Computed values

| formula | symmetry | functional | result |
|---|---|---|---|
| monoclinic Na<sub>2</sub>Sb<sub>2</sub>TeSe<sub>3</sub> | Pm, monoclinic | DFT-PBEsol | average nearest-neighbor distance around Te (CN = 6) 3.076 Å; average nearest-neighbor distance around Se (CN = 6) 2.966 Å |
| monoclinic Sn<sub>2</sub>Ge<sub>4</sub>Te<sub>3</sub>Se<sub>3</sub> | Cm, monoclinic | DFT-PBEsol | average nearest-neighbor distance around Te (CN = 6) 3.015 Å; average nearest-neighbor distance around Se (CN = 6) 2.931 Å |
| monoclinic Pb<sub>4</sub>SnTe<sub>2</sub>S<sub>3</sub> | C2/m, monoclinic | DFT-PBEsol | average nearest-neighbor distance around Te (CN = 6) 3.164 Å; average nearest-neighbor distance around S (CN = 6) 2.973 Å |
| monoclinic Sn<sub>2</sub>Ge<sub>3</sub>Se<sub>2</sub>Te<sub>3</sub> | Cm, monoclinic | DFT-PBEsol | average nearest-neighbor distance around Te (CN = 6) 3.033 Å |